Calculated properties

a shorted capacitor of wurtzite Al0.67Sc0.33N (0001) between Ti-ended TiN(111) electrodes, 8 cation planes thick, ordered alloy with zigzag chains of the rarer cation, rock-salt TiN strained to fit the film, abrupt single-domain model, with Sc in place of all the outermost cations at its top interface, polarized away from the top interface | r2SCAN+rVV10 (remark: not checked against measurements; the electrode is strained by up to 5.6%; carriers spilled into the film in r2SCAN+rVV10, so barriers and fields reflect a pinned band edge, not the interface) | zero-field surface-normal polarization of the local structure at mid-thickness (layered hexagonal P6₃/mmc phase taken as P = 0) 118.6 μC/cm2 | electric flux density D at mid-thickness of the film 125.9 μC/cm2
amorphous gallium-zinc oxide (5:1 Ga:Zn), O atom (bonded to 2 Ga and 1 Zn; 3.48 Å from the defect) at an O vacancy (charge 0; the missing O was bonded to 3 Ga and 1 Zn; nearest metals Ga at 1.6 Å, Ga at 1.8 Å, Ga at 2.1 Å, Zn at 2.7 Å and Ga at 3.5 Å) | r2SCAN meta-GGA (remark: not checked against measurements; a learned potential made the glass; with the core hole its sign may differ) | ΔEB(O 1s, initial state) with respect to the pristine-film O average -0.19 eV | initial-state contribution to the O 1s binding energy shift, referenced to the same atom with no defect present 0.28 eV
HCl/Cu2O(111) (0.8 molecules nm⁻² adsorbed on the clean surface), reaction HCl(g) → HCl(surface, split or whole), in-plane supercell area: 1.24 nm2 | HSE06//r2SCAN+rVV10 (remark: not checked against measurements; a rebuilt layer, which a real surface needn't reach) | coverage-averaged reaction energy, 0 → this coverage -1.24 eV
diamond cubic Si (Fd-3m), Au on Si's site next to In on Si's site, charge -1, spin 1/2, about Cs symmetry, nucleus: Si with 4 Si at 2.36 Å, 3.82 Å from the atom with the most spin, mean of 2 alike | DD-PBE0 on HSE06 geometries | local spin population from Voronoi analysis 0.029 electrons
Bi3SbTe6 (R-3m, rhombohedral), interstitial tungsten (W_i), atomically ordered alloy | r2SCAN+rVV10 | QTAIM charge of the W atom with the defect in the +3 charge state 0.88 e | QTAIM charge of the W atom with the defect in the +2 charge state 0.77 e
c-SrTiO3:Sn (Pm-3m) with Sn_Ti on 6.25% of Ti sites, 1.0×10²¹ cm⁻³, neutral dopants in a periodic supercell, undoped r2SCAN lattice parameters, without SOC | TASK on r2SCAN geometries (remark: not checked against measurements; forms that distort the whole host were lower) | ΔEV on doping (host-core aligned) -0.021 eV | unfolded spectral weight of the valence band maximum 100 % | Sn share of the VB edge 0.0 % | host-core-aligned shift of the conduction band minimum (CBM) with doping 0.054 eV | retained spectral weight at the conduction band minimum (CBM) 72 % | fraction of the conduction band edge state on tin 0.0 %
bare (001) face of tetragonal W2N adopting the β-Mo2N structure, ordered monolayer of the carboxylic acid C7H6O2 (R-COOH → RCOO* + ½ H2, R = phenyl), 2-molecule cell, 3.64 molecules/nm² | rev-vdW-DF2 (remark: a carboxylate has bent over, and binds through its carbon too; a ring has leant over, and binds through its carbons) | average number of bonds formed with the substrate 5 per molecule | mean d(O_mol–W_surf) 2.05 angstrom | mean d(C_mol–W_surf) 2.42 angstrom
amorphous indium-zinc oxide (2:1 In:Zn), In atom (bonded to 6 O at 2.10 to 2.30 Å) (the lower in coupling of 2 such), pristine structure from quench run 3 | HSE06 on r2SCAN geometries (remark: such values missed their lab check, which had only other elements; a learned potential made the glass) | nuclear quadrupole interaction constant C_Q(¹¹⁵In) 144 MHz